First-principles data

TiV2W3N6 in Imm2 by DFT (LDA) (remark: doubtful: it includes the strain energy of another functional's geometry) -> mixing energy relative to VWN2 and TiWN2 in the Imm2 structure -1.361 meV per atom